HSE06 with spin–orbit coupling run on interface of Ga₀.₈₁₂₅In₀.₁₈₇₅Sb with InAs, strained to GaSb (110) finished: conduction band lineup (InAs measured from Ga0.8125In0.1875Sb) = -0.875 eV, valence band lineup (Ga0.8125In0.1875Sb measured from InAs) = 0.677 eV, computed energy gap of Ga0.8125In0.1875Sb = 0.452 eV, computed energy gap of InAs = 0.253 eV